Calculated properties

Within DD-r2SCAN, Ti-site Mg (MgTi) in rutile (titanium dioxide) (net spin 1 μB at charge -1 and 0 μB at charge -2) (remark: one charge is never the lowest (negative U); depends on the cell's size; such values missed their lab check) is found to have a ħΩ (charge -1, -1/-2 configuration coordinate) of 31 meV, a structural relaxation energy of the q = -2 state from the atomic positions of the q = -1 state of 1.50 eV, a dimensionless Huang–Rhys coupling constant S for the defect relaxing in charge state -2 from its charge -1 geometry of 38, a ħΩ (charge -2, -1/-2 configuration coordinate) of 35 meV and a PL FWHM (0 K, electron capture, initial charge -1) of 0.57 eV. The F–Lu complex (FO–LuHf) in monoclinic hafnium oxide (on the O site with 3 Hf neighbours at a mean 2.08 Å, net spin 1 μB at charge +1 and 0 μB at charge 0) was studied in DFT-HSE06 (remark: such values missed their lab check), where its ħΩ (charge +1, +1/0 configuration coordinate) equals 25 meV, its structural relaxation energy of the q = 0 state from the atomic positions of the q = +1 state equals 1.31 eV, its dimensionless Huang–Rhys coupling constant S for the defect relaxing in charge state 0 from its charge +1 geometry equals 39, its ħΩ (charge 0, +1/0 configuration coordinate) equals 29 meV and its PL FWHM (0 K, electron capture, initial charge +1) equals 0.56 eV.